Calculated properties

Q: What does r2SCAN+rVV10 give for the reaction O-[C3H9Si]* + Si(NCO)4 → O-Si(NCO)3* + [C3H9Si]NCO at a full inhibitor layer of (dimethylamino)trimethylsilane (bound by SiMe3(NMe2) + H* → SiC3H9* + C2H7N; 2.8 per nm²) on OH-terminated amorphous SiO2 (4.1 OH nm⁻²) (1.45 nm² periodic slab model) (remark: an unconfirmed saddle; one patch of a glass that a learned potential made; the slab has a lower form)?
A: The Bader charge of the reacting O atom at the transition state is -1.67 e and the Bader charge of the reacting N atom at the transition state is -1.75 e.

Q: What does r2SCAN+rVV10 give for the reaction O-H* + Hf(MeCp)2Me(OMe) → O-Hf(MeCp)2(OMe)* + CH4 (Hf(MeCp)2Me(OMe) = methoxo(methyl)bis(methylcyclopentadienyl)hafnium) at a full inhibitor layer of ethanol (bound by EtOH + OH* → C2H5O* + H2O; 5.9 per nm²), less one molecule per cell, on OH-terminated amorphous HfO2 (6.7 OH nm⁻²) (1.19 nm² periodic slab model) (remark: a spectator ligand has slipped on or left its metal; one patch of a glass that a learned potential made)?
A: The Bader charge of the reacting O atom at the transition state is -1.36 e, the Bader charge of the reacting H atom at the transition state is 0.51 e, the Bader charge of the reacting Hf atom at the transition state is 2.38 e and the Bader charge of the reacting C atom at the transition state is -0.58 e.